Simulation summary

compound; system; method; remark; result
Cu in place of Ru at the RuAl(110) / TiN(111) (Ti-terminated) coincidence interface; area per solute 1.64 nm², supercell with 13:21 surface cells, rotation angle 11.3°, in-plane strains in TiN of 1.7% and -1.2%; r2SCAN meta-GGA; "not checked against measurements; an idealized interface, with no sites tried inside the TiN; the conductor would break within itself first"; free-surface segregation energy from a substitutional site in bulk RuAl (negative if bound) (solute on the RuAl fracture surface) -0.52 eV
Al substituting for Ru at the coincidence interface of RuAl(110) with Ti(0001); one antisite atom per 1.26 nm², matched at 10:18 surface cells, rotated by 5.3°, Ti strained by -2.2% and -4.2%; r2SCAN meta-GGA; "not checked against measurements; an idealized interface, with no sites tried inside the Ti; a lower structure may exist; a lower, rearranged form isn't counted; the conductor would break within itself first"; free-surface segregation energy from a substitutional site in bulk RuAl (negative if bound) (antisite atom on the RuAl fracture surface) -1.16 eV